Calculated properties

crystal & space group & case & functional & remark & result \\
\hline
LiYCu2P2 & P-3m1 & - & AM05 & - & density of states within about 0.4 eV of the Fermi energy 0.096 states/eV per atom \\
ScNbCN & P-6m2 & 2 + 2 superlattice & DFT-LDA & - & density of states within about 0.4 eV of the Fermi energy 0.362 states/eV per atom \\
PdCuSe4 & P2/m & - & rSCAN & - & density of states within about 0.4 eV of the Fermi energy 0.422 states/eV per atom \\
MnCoNi2 & P4/mmm & - & SCAN+rVV10 & doubtful: it relaxed to a cell whose proportions differ from the given one's by over 8% & density of states within about 0.4 eV of the Fermi energy 0.561 states/eV per atom; spin polarization near the Fermi level -35.17 %; largest local spin magnetic moment μ_spin 3.611 Bohr magnetons \\
L12 TiPt3 & - & - & r2SCAN+SOC & doubtful: the average over energy may be far from the value at the Fermi level itself, and can even change the other way & density of states within about 0.4 eV of the Fermi energy 0.652 states/eV per atom \\
CaLaCu2Si4 & Amm2 & - & GGA-PBEsol & - & density of states within about 0.4 eV of the Fermi energy 0.314 states/eV per atom \\
L10 VRh & - & - & BLYP & - & density of states within about 0.4 eV of the Fermi energy 1.090 states/eV per atom \\
SrZn2Bi2 & I4/mmm & - & HSE & - & density of states within about 0.4 eV of the Fermi energy 0.253 states/eV per atom \\
Ti10VCr & P-62m & 2 + 2 superlattice & GGA-PBEsol & - & density of states within about 0.4 eV of the Fermi energy 1.429 states/eV per atom; spin polarization near the Fermi level 6.77 %; largest local spin magnetic moment μ_spin 1.656 Bohr magnetons \\
Zr2Pd4ZnGa & P-3m1 & 1 + 1 superlattice & r²SCAN & - & density of states within about 0.4 eV of the Fermi energy 0.546 states/eV per atom \\
WIr2Pt2 & P4/n & 2 + 2 superlattice & r2SCAN-L & - & density of states within about 0.4 eV of the Fermi energy 0.866 states/eV per atom \\
Sc6AsPS4 & Pmmn & 2 + 2 superlattice & BEEF-vdW & - & density of states within about 0.4 eV of the Fermi energy 0.468 states/eV per atom \\
HfTiCr4 & F-43m & 1 + 1 superlattice & r2SCAN+rVV10 & - & density of states within about 0.4 eV of the Fermi energy 0.613 states/eV per atom \\
WBC & P2/c & 2 + 2 superlattice & HISS & - & density of states within about 0.4 eV of the Fermi energy 0.248 states/eV per atom \\
3R-TaS2 & R3m & - & r2SCAN+D3(BJ) & - & density of states within about 0.4 eV of the Fermi energy 0.610 states/eV per atom \\
Mg4PdPtCu6 & R-3m & 1 + 1 superlattice & DFT-LDA & - & density of states within about 0.4 eV of the Fermi energy 0.318 states/eV per atom \\